HSE06 run on Sc2(SeO3)3 (space group P63/m) finished: theoretical Eg (direct) = 5.83 eV, theoretical band gap including spin-orbit coupling = 5.71 eV
r2SCAN run on Ni2GaO4 (space group Fd-3m) finished: calculated density = 6.07 g/cc, signed distance to the hull of all other phases (positive above) = 15 meV per atom, E_coh per atom = 4.84 eV/atom, electronic DOS g(EF) = 0.45 per eV per atom
r2SCAN run on Er-Ni-Cu compound ErNiCu (space group Imma, orthorhombic) (remark: 4f moments left out) finished: total magnetic moment per atom = 0.00 μ_B/atom
HSE06 run on SrTi2O5 (strontium titanium oxide) (space group Pnma, orthorhombic) finished: theoretical Eg (direct) = 4.79 eV, theoretical band gap including spin-orbit coupling = 4.77 eV, calculated density = 4.19 g/cc, signed distance to the hull of all other phases (positive above) = 5 meV per atom
r2SCAN run on Li4WO5 (lithium tungsten oxide) (space group I4, tetragonal) finished: calculated density = 5.49 g/cc, signed distance to the hull of all other phases (positive above) = 31 meV per atom, E_coh per atom = 5.20 eV/atom
r2SCANh run on Bi3Ta12SbO36 (space group Cm) finished: volume = 13.2 Å^3/atom
r2SCAN run on Ba2Cu5Si4 (barium copper silicide) (space group C2/m, monoclinic) finished: ΔEf = -0.26 eV/atom
r2SCAN run on BaGeO3 (barium germanate) (space group P21/c, monoclinic) finished: bulk modulus K = 67 GPa
r2SCAN run on Nd5Co2O12 (neodymium cobalt oxide) (space group C2/m, monoclinic), (11-1) facet finished: surface energy σ = 0.94 J/m^2
r2SCAN run on CoTe7S7O29(SO3) (space group P1, triclinic) finished: volume = 15.0 Å^3/atom
r2SCAN+rVV10 run on GeAs2Te4 (space group R-3m, rhombohedral) finished: ΔEf = 0.00 eV/atom
HSE06 run on SrB2S4 (space group R-3) finished: theoretical energy gap = 3.94 eV